First-principles data

Within rev-vdW-DF2, Ga in place of one Si atom in the top plane of the Si-terminated MnP-type RhSi(011) surface (lattice parameters b < a < c) is found to have a Δz of Ga from the topmost clean-surface atoms (positive outward) of 0.22 Å, an off-centre displacement of the gallium atom of 0.22 Å, a distance between Ga and the closest Rh atom of 2.48 Å, a distance between Ga and the closest Si atom of 2.62 Å, a Ga Bader charge of 0.44 e and a maximal displacement magnitude among host atoms of 0.10 Å. Ga in place of one Si atom 2.7 Å below the Si-terminated IrSi(011) surface (axes b < a < c) was studied in rev-vdW-DF2, where its Δz of Ga from the topmost clean-surface atoms (positive outward) equals -2.59 Å, its off-centre displacement of the gallium atom equals 0.12 Å, its distance between Ga and the closest Ir atom equals 2.49 Å, its distance between Ga and the closest Si atom equals 2.79 Å, its Ga Bader charge equals 0.72 e and its maximal displacement magnitude among host atoms equals 0.21 Å. Ga-doped W(100) (one substitutional dopant, site 1.5 Å below the surface) was studied in rev-vdW-DF2, where its Δz of Ga from the topmost clean-surface atoms (positive outward) equals -1.48 Å, its off-centre displacement of the gallium atom equals 0.15 Å, its distance between Ga and the closest W atom equals 2.58 Å, its Ga Bader charge equals -0.05 e and its maximal displacement magnitude among host atoms equals 0.09 Å. Within rev-vdW-DF2, substitutional Ga at the Al site 2.5 Å below the Al/Sc-terminated Al3Sc(111) surface is found to have a Δz of Ga from the topmost clean-surface atoms (positive outward) of -2.51 Å, an off-centre displacement of the gallium atom of 0.02 Å, a distance between Ga and the closest Sc atom of 2.80 Å, a distance between Ga and the closest Al atom of 2.85 Å, a Ga Bader charge of -0.95 e and a maximal displacement magnitude among host atoms of 0.04 Å.